{"formula": "amorphous Ga-Zn oxide (Ga:Zn = 1:1)", "case": "O atom (bonded to 1 Ga and 2 Zn; 2.97 Å from the defect) at an O vacancy holding one H (charge -1; as H on metal; the missing O was bonded to 2 Ga and 1 Zn; nearest metals Ga at 1.4 Å, Ga at 2.0 Å, Zn at 2.0 Å, Ga at 3.3 Å and Ga at 3.5 Å)", "xc": "LAK on r2SCAN geometries", "remark": "such values missed their lab check; a learned potential made the glass; metals trap two of the electrons; includes a lasting rearrangement of the glass", "¹⁷O C_Q [MHz]": -3.66}
{"formula": "amorphous mixed oxide of indium, gallium and zinc in the atomic proportions 1:4:1", "case": "O atom (bonded to 3 Ga; 2.63 Å from the defect) at an O vacancy holding one H (charge -1; as H on metal; the missing O was bonded to 2 Ga and 1 Zn; nearest metals Zn at 1.6 Å, Ga at 1.7 Å, Ga at 1.9 Å, Ga at 3.2 Å and Ga at 3.2 Å)", "xc": "HSE06 on r2SCAN geometries", "remark": "such values missed their lab check; a learned potential made the glass; metals trap two of the electrons, and in HSE06 such forms are almost never as stable as charge +1", "¹⁷O C_Q [MHz]": 6.31}
{"formula": "amorphous mixed oxide of indium, gallium and zinc in the atomic proportions 3:2:1", "case": "O atom (bonded to 3 In and 1 Ga; 3.40 Å from the defect) at interstitial H (charge +1; as a hydroxyl; nearest metals Ga at 2.4 Å, Ga at 2.6 Å, Ga at 2.6 Å, In at 2.6 Å and In at 2.9 Å)", "xc": "LAK on r2SCAN geometries", "remark": "such values missed their lab check; a learned potential made the glass", "¹⁷O C_Q [MHz]": 2.09}
{"formula": "amorphous mixed oxide of indium, gallium and zinc in the atomic proportions 3:1:1", "case": "O atom (bonded to 3 In; 3.82 Å from the defect) at interstitial H (charge +1; as a hydroxyl; nearest metals Zn at 2.4 Å, In at 2.6 Å, In at 2.7 Å, In at 2.8 Å and In at 3.4 Å)", "xc": "HSE06 on r2SCAN geometries", "remark": "such values missed their lab check; a learned potential made the glass", "¹⁷O C_Q [MHz]": 5.99}
{"formula": "amorphous indium gallium oxide with an atomic In:Ga ratio of 1:5", "case": "O atom (bonded to 3 Ga; 3.24 Å from the defect) at an O vacancy with two H 4.0 and 5.8 Å away (charge +2; as one H on metal and a hydroxyl; the missing O was bonded to 3 Ga; the metals nearest to the vacant site are Ga at 2.1 Å, Ga at 2.2 Å, Ga at 2.6 Å, Ga at 2.8 Å and Ga at 3.0 Å)", "xc": "LAK on r2SCAN geometries", "remark": "such values missed their lab check; a learned potential made the glass; includes a lasting rearrangement of the glass", "¹⁷O C_Q [MHz]": 4.84}
{"formula": "amorphous Ga-Zn oxide (Ga:Zn = 5:1)", "case": "O atom (neighbours Ga at 1.87 Å (which has 4 O), Ga at 1.87 Å (4 O), Zn at 1.97 Å (4 O); 2.53 Å from the defect) at an O vacancy (charge 0; the missing O was bonded to 2 Ga and 1 Zn; nearest metals Ga at 1.4 Å, Ga at 1.6 Å, Zn at 2.3 Å, Ga at 2.8 Å and Ga at 3.2 Å)", "xc": "r²SCAN", "remark": "such values missed their lab check; a learned potential made the glass", "¹⁷O C_Q [MHz]": 5.16, "EFG asymmetry parameter η": 0.41}
{"formula": "amorphous gallium zinc oxide with an atomic Ga:Zn ratio of 2:1", "case": "O atom (bonded to 1 Ga and 2 Zn; 3.13 Å from the defect) at interstitial H (charge -1; as a hydroxyl; nearest metals Zn at 2.4 Å, Ga at 2.4 Å, Ga at 2.4 Å, Zn at 2.5 Å and Ga at 2.6 Å)", "xc": "LAK on r2SCAN geometries", "remark": "such values missed their lab check; a learned potential made the glass; metals trap two of the electrons; includes a lasting rearrangement of the glass", "¹⁷O C_Q [MHz]": 3.15}
{"formula": "amorphous In-Zn oxide (In:Zn = 2:1)", "case": "O atom (bonded to 3 In and 1 Zn; 3.81 Å from the defect) at interstitial H (charge +1; as a hydroxyl; nearest metals Zn at 2.4 Å, In at 2.6 Å, In at 2.8 Å, In at 2.9 Å and In at 3.0 Å)", "xc": "r²SCAN", "remark": "such values missed their lab check; a learned potential made the glass; the structure isn't a minimum in HSE06; the sign means little, as η is near 1", "¹⁷O C_Q [MHz]": -1.92, "EFG asymmetry parameter η": 1}
{"formula": "amorphous In-Ga oxide (In:Ga = 1:2)", "case": "O atom (bonded to 1 In and 3 Ga; 2.72 Å from the defect) at an O vacancy holding two H (charge +2; as one H on metal and a hydroxyl; the missing O was bonded to 3 Ga; nearest metals Ga at 1.8 Å, Ga at 2.3 Å, Ga at 2.7 Å, Ga at 3.0 Å and Ga at 3.0 Å)", "xc": "r²SCAN", "remark": "such values missed their lab check; a learned potential made the glass", "¹⁷O C_Q [MHz]": 3.60, "EFG asymmetry parameter η": 0.46}
{"formula": "amorphous mixed oxide of indium, gallium and zinc in the atomic proportions 2:1:3", "case": "O atom (bonded to 1 In and 2 Ga; 2.53 Å from the defect) at an O vacancy holding two H (charge 0; as two H on metals; the missing O was bonded to 3 In and 1 Zn; nearest metals In at 2.0 Å, In at 2.1 Å, Zn at 2.5 Å, In at 2.6 Å and Zn at 3.2 Å)", "xc": "LAK on r2SCAN geometries", "remark": "such values missed their lab check; a learned potential made the glass", "¹⁷O C_Q [MHz]": 5.74}
{"formula": "a-InGaZnO4 (cooling rate 3 K/ps)", "case": "O atom (bonded to 1 Ga and 2 Zn; to 1 Ga and 3 Zn without the defect; 2.46 Å from the defect) at an O vacancy (charge 0; the missing O was bonded to 2 In and 2 Zn; nearest metals In at 1.9 Å, In at 1.9 Å, Zn at 2.2 Å, Zn at 2.3 Å and Ga at 3.4 Å)", "xc": "LAK on r2SCAN geometries", "remark": "such values missed their lab check; a learned potential made the glass", "¹⁷O C_Q [MHz]": 5.02}
{"formula": "amorphous mixed oxide of indium, gallium and zinc in the atomic proportions 2:1:2", "case": "O atom (neighbours Ga at 1.80 Å (which has 4 O), Ga at 1.89 Å (3 O), Zn at 1.95 Å (5 O); 3.0 Å from the defect) at an O vacancy with one H 3.2 Å away (charge -1; as H on metal; the missing O was bonded to 1 In, 1 Ga and 2 Zn; the metals nearest to the vacant site are Ga at 1.5 Å, In at 1.9 Å, Zn at 2.2 Å, In at 3.0 Å and In at 3.6 Å)", "xc": "LAK on r2SCAN geometries", "remark": "such values missed their lab check; a learned potential made the glass; metals trap two of the electrons, and in HSE06 such forms are almost never as stable as charge +1", "¹⁷O C_Q [MHz]": 4.65, "EFG asymmetry parameter η": 0.42}
{"formula": "amorphous Ga2O3", "case": "O atom (bonded to 4 Ga at 1.91 to 2.14 Å), defect-free, quenched sample 5", "xc": "r²SCAN", "remark": "such values missed their lab check; a learned potential made the glass", "¹⁷O C_Q [MHz]": 2.68, "EFG asymmetry parameter η": 0.48}
{"formula": "amorphous indium zinc oxide with an atomic In:Zn ratio of 1:5", "case": "O atom (bonded to 2 In and 2 Zn; 2.45 Å from the defect) at an O vacancy (charge +2; the missing O was bonded to 1 In and 3 Zn; nearest metals Zn at 2.2 Å, In at 2.3 Å, Zn at 2.3 Å, Zn at 2.5 Å and Zn at 3.3 Å)", "xc": "LAK on r2SCAN geometries", "remark": "such values missed their lab check; a learned potential made the glass", "¹⁷O C_Q [MHz]": 2.40}
{"formula": "amorphous In-Ga oxide (In:Ga = 2:1)", "case": "O atom (bonded to 4 In; 3.37 Å from the defect) at an O vacancy (charge +2; the missing O was bonded to 2 In and 1 Ga; nearest metals Ga at 2.0 Å, In at 2.3 Å, In at 2.6 Å, Ga at 2.9 Å and Ga at 3.7 Å)", "xc": "HSE06 on r2SCAN geometries", "remark": "such values missed their lab check; a learned potential made the glass", "¹⁷O C_Q [MHz]": -2.77}
{"formula": "amorphous In2O3 (a-In2O3)", "case": "O atom (bonded to 4 In; 2.48 Å from the defect) at an O vacancy (charge +2; the missing O was bonded to 4 In; nearest metals In at 2.1 Å, In at 2.1 Å, In at 2.6 Å, In at 3.0 Å and In at 3.5 Å)", "xc": "HSE06 on r2SCAN geometries", "remark": "such values missed their lab check; a learned potential made the glass", "¹⁷O C_Q [MHz]": 4.06}
{"formula": "amorphous gallium zinc oxide with an atomic Ga:Zn ratio of 1:5", "case": "O atom (bonded to 4 Zn; 2.65 Å from the defect) at interstitial H (charge -1; as H on metal; nearest metals Zn at 1.7 Å, Zn at 1.7 Å, Zn at 2.2 Å, Zn at 2.8 Å and Zn at 3.4 Å)", "xc": "LAK on r2SCAN geometries", "remark": "such values missed their lab check; a learned potential made the glass; usually not the lowest form at this charge", "¹⁷O C_Q [MHz]": -1.97}
{"formula": "amorphous In-Ga-Zn oxide (In:Ga:Zn = 5:1:6)", "case": "O atom (bonded to 3 In at 2.07 to 2.16 Å), defect-free, quenched sample 6", "xc": "HSE06 on r2SCAN geometries", "remark": "such values missed their lab check; a learned potential made the glass", "¹⁷O C_Q [MHz]": 2.98}
{"formula": "amorphous mixed oxide of indium, gallium and zinc in the atomic proportions 4:1:1", "case": "O atom (bonded to 2 In and 1 Ga; 2.33 Å from the defect) at interstitial H (charge +1; as a hydroxyl; nearest metals Ga at 2.3 Å, Ga at 2.6 Å, In at 2.7 Å, Zn at 3.2 Å and In at 3.2 Å)", "xc": "r²SCAN", "remark": "such values missed their lab check; a learned potential made the glass", "¹⁷O C_Q [MHz]": 3.95, "EFG asymmetry parameter η": 0.14}
{"formula": "amorphous mixed oxide of indium, gallium and zinc in the atomic proportions 2:3:1", "case": "O atom (bonded to 2 In, 1 Ga and 1 Zn; 3.64 Å from the defect) at interstitial H (charge -1; as a hydroxyl; nearest metals Zn at 2.4 Å, In at 2.5 Å, In at 2.5 Å, Ga at 2.7 Å and Ga at 2.7 Å)", "xc": "r²SCAN", "remark": "such values missed their lab check; a learned potential made the glass; metals trap two of the electrons, and in HSE06 such forms are almost never as stable as charge +1", "¹⁷O C_Q [MHz]": -2.61, "EFG asymmetry parameter η": 0.87}
{"formula": "amorphous indium gallium oxide with an atomic In:Ga ratio of 1:1", "case": "O atom (bonded to 1 In and 2 Ga; 2.74 Å from the defect) at an O vacancy holding one H (charge -1; as H on metal; the missing O was bonded to 2 In and 2 Ga; nearest metals Ga at 2.3 Å, In at 2.3 Å, Ga at 2.5 Å, In at 2.7 Å and Ga at 2.8 Å)", "xc": "HSE06 on r2SCAN geometries", "remark": "such values missed their lab check; a learned potential made the glass; it may ionize in a larger cell; metals trap two of the electrons, and in HSE06 such forms are almost never as stable as charge +1", "¹⁷O C_Q [MHz]": 6.61}
{"formula": "amorphous In-Zn oxide (In:Zn = 1:3)", "case": "O atom (bonded to 2 In and 2 Zn at 2.01 to 2.28 Å), defect-free, quenched sample 5", "xc": "HSE06 on r2SCAN geometries", "remark": "such values missed their lab check; a learned potential made the glass", "¹⁷O C_Q [MHz]": -1.54}
{"formula": "amorphous indium zinc oxide with an atomic In:Zn ratio of 5:1", "case": "O atom (bonded to 3 In; 2.61 Å from the defect) at interstitial H (charge +1; as a hydroxyl; nearest metals In at 2.4 Å, In at 2.6 Å, Zn at 2.8 Å, In at 2.8 Å and In at 2.8 Å)", "xc": "r²SCAN", "remark": "such values missed their lab check; a learned potential made the glass", "¹⁷O C_Q [MHz]": 4.84, "EFG asymmetry parameter η": 0.13}
{"formula": "amorphous gallium zinc oxide with an atomic Ga:Zn ratio of 1:2", "case": "O atom (bonded to 2 Ga and 1 Zn at 1.80 to 2.07 Å), defect-free, quenched sample 3", "xc": "r²SCAN", "remark": "such values missed their lab check; a learned potential made the glass", "¹⁷O C_Q [MHz]": 4.78, "EFG asymmetry parameter η": 0.80}